First-principles data

Calculations on Te₂Th (Pnma, orthorhombic) with r²SCAN+rVV10 yield an energy of a vacancy of Te in a face of 1.99 eV.
Calculations on YSiTe3 (R-3) (element: Te) with r²SCAN+rVV10 yield an energy of a vacancy of Te in a face of 2.53 eV.
Calculations on BaLu₂Te₄ (R3̄m, rhombohedral) (element: Te) with r²SCAN+rVV10 yield an energy of a vacancy of Te in a face of 3.87 eV.
With r²SCAN+D4, we obtain for Bi₃SbTe₆ (R3̄m, rhombohedral) an energy of a vacancy of Te in a face of 1.67 eV.